Calculations on layered h-GaN (constrained to planar sheets) (+2% biaxial strain relative to the wurtzite phase's (0001) plane) with HSE06 on r2SCAN+rVV10 geometries (remark: not checked against measurements) yield a VBM relative to the wurtzite film's VBM (anion-aligned) of 0.36 eV and a lowest unoccupied eigenvalue with the wurtzite film's set to zero (anion alignment) of 0.31 eV.
With r2SCAN+rVV10, we obtain for the reaction SiHSiH3(g) + H* → SiH2(SiH3)* (insertion in a surface bond) at a surface Si atom at a step's edge on H-terminated Si(001)-(2×1) with nonrebonded SB steps (4.73 nm² surface cell) (remark: not checked against measurements; a structure isn't fully relaxed) a ΔE_rxn from the separated reactants to the product of -2.58 eV.
Calculations on Mg on B's site in BN in F-43m (charge +1, 2 unpaired electrons, no free-carrier scattering, 1e20 defects/cm³, 300 K, relaxation-time approximation) with r2SCAN + T-matrix and Boltzmann transport (remark: this method missed its lab check on dopants that give free carriers; the defect's scattering is probably a little low; leaves out scattering by the defect's spin or reorientation; rough, as its spin state depends on the k-points; sensitive to a small gap between the defect's levels) yield a phonon frequency at 50% thermal conductivity accumulation of 6.4 THz and a MFP at the 50% point of the phonon thermal conductivity accumulation function of 250 nm.
Calculations on a Ga atom (bonded to 1 H at 1.56 Å and 3 As at 2.47 to 2.48 Å; 1.0 Å into the GaAs from the interface) in a stack of HfO2 on (110)-oriented GaAs with HSE06 ΔSCF (remark: atoms' shifts narrowly missed their lab check; one small model of the interface) yield a Ga 2p binding energy shift relative to the average inside the GaAs layer of -0.49 eV.
With scalar-relativistic r2SCAN, we obtain for a free pair of neutral argon and yttrium atoms (lowest-energy electronic state found) a highest occupied orbital eigenvalue ε_H at 0.6 Å of -2.83 eV, a highest occupied orbital eigenvalue ε_H at 0.7 Å of -2.37 eV, a highest occupied orbital eigenvalue ε_H at 0.8 Å of -2.69 eV, a highest occupied orbital eigenvalue ε_H at 0.9 Å of -3.09 eV, a highest occupied orbital eigenvalue ε_H at 1 Å of -3.85 eV and a highest occupied orbital eigenvalue ε_H at 1.1 Å of -3.25 eV.
With r2SCAN-D4//ωB97X-D3(BJ), we obtain for the gas-phase ion-pair formation e⁻ + OMCTS → C7H21O4Si4⁺ (SMILES C[Si]1O[Si](C)(C)O[Si](C)(C)O[Si](C)(C)O1) + CH3⁻ + e⁻ (parent molecule: octamethylcyclotetrasiloxane) (remark: not checked against measurements) a thermochemical threshold E_th(0 K) of 9.54 eV.
Calculations on the reaction O-[C4H12NSi]* + MoO2Cl2 → O-MoOCl2(O[C4H12NSi])* at a full inhibitor layer of bis(dimethylamino)dimethylsilane (bound by SiMe2(NMe2)2 + H* → SiC4H12N* + C2H7N; 2.3 per nm²), less one molecule per cell, on hydroxylated monoclinic ZrO2 (-111) surface with a bridging OH density of 4.5 nm⁻² (1.33 nm² supercell) with optB88-vdW//r2SCAN+rVV10 (remark: not checked against measurements; other bonds change too) yield a reaction energy to the adsorbed products, relative to the separated reactants of -0.68 eV.
With r2SCAN ΔSCF on r2SCAN+rVV10 geometries, we obtain for a C atom (in CHCl3MoO2; bonded to H and 2 O) of the adsorbed product of the step O-MoCl4* + HCOOH → O-MoCl3(O2CH)* + HCl (earlier: MoCl5 binds at O-H and loses Cl as HCl) on α-cristobalite SiO2(101) with 4.9 Q³ silanols/nm² (surface coverage 0.61 nm⁻²) (remark: its lab check passed, but had no case like this; the product may have lower forms; less sure, as electrons probably drifted into a level that the hole pulls down) a C 1s BE (vs. E_vac of the adsorbate-free surface, one-point calibration to experiment) of 294.88 eV.